Crystal & Symmetry & Functional & Bulk modulus [GPa] \\
\hline
La4AgZn2Al & R-3m & PET-MAD-S 1.6 (machine-learned potential) & 48 \\
K$_2$CuSb & Cmcm & SOGGA & 20 \\
AgCdHgAlTe4 & I-4 & DFT-r2SCAN & 43 \\
V$_3$Cr$_3$W$_2$ & R$\bar{3}$m & MACE-MPA-0 (machine-learned potential) & 291 \\
Y$_3$Zn$_2$Ga & P4/mmm & DFT-PBEsol & 69 \\
ordered Hf$_{0.6}$Zr$_{0.4}$C & I4/mmm & DFT-PBEsol & 244 \\
In$_2$AlBSb$_4$ & Cm & PET-OMAD-S (machine-learned potential) & 51 \\
Rb2LiMnH6 & P-3m1 & DFT-r2SCAN & 18 \\
YGaSe$_2$ & R3m & DFT-PBEsol & 40 \\
Cd$_3$Zn$_3$Te$_2$S$_2$Se$_2$ & Cm & DFT-PBEsol & 54 \\
NaLiBe$_2$As$_2$ & P$\bar{3}$m1 & PET-OMAD-S+D3(BJ) (machine-learned potential) & 52 \\
Ni$_2$CuAl & R$\bar{3}$m & DFT-PBEsol & 170 \\